compound & case & theory & remark & nuclear quadrupole coupling constant C_Q of ¹⁷O [MHz] & EFG tensor asymmetry \\
\hline
non-crystalline Ga$_2$O$_3$ & O atom (bonded to 3 Ga; 3.72 Å from the defect) at interstitial H (charge +1; as a hydroxyl; nearest metals Ga at 2.5 Å, Ga at 2.7 Å, Ga at 2.8 Å, Ga at 2.8 Å and Ga at 2.8 Å) & DFT-r2SCAN & such values missed their lab check; a learned potential made the glass & 3.45 & 0.41 \\
amorphous InGaZnO_x (In/Ga/Zn molar ratio 1/1/4) & O atom (bonded to 1 In and 3 Zn at 1.97 to 2.20 Å), defect-free, quenched sample 1 & DFT-r2SCAN & such values missed their lab check; a learned potential made the glass & 3.32 & 0.80 \\